compound; system; functional; remark; energy required to fully detach neutral Cl without re-optimisation of any atomic positions [eV]
single layer of MoS2, modified by S→Cl substitution at 1.4 per nm²; recoil ejection of Cl from the surface, outermost surface Cl, 3-fold coordinated to Mo, kicked straight out along the normal, lateral cell area 1.40 nm², 0 K; DFT-r2SCAN; not checked against measurements; 2.96